DFT results

| Compound | Case | Method | WBI(Ru–N_ring) | Bond order between ruthenium and coordinated OH⁻ from Wiberg analysis | Smallest WBI between Ru and a coordinated water molecule | Maximum ruthenium–water bond order (Wiberg) |
|---|---|---|---|---|---|---|
| aqueous species Ru(C7H6N2)(OH)(H2O)4²⁺ | octahedral, doublet, ligand bound by 1 ring N, protonated at ring N; ligand, in any protonation state: benzimidazole | ωB97M-V/SMD//B3LYP-D4 with no outer waters | 0.51 | 0.79 | 0.27 | 0.32 |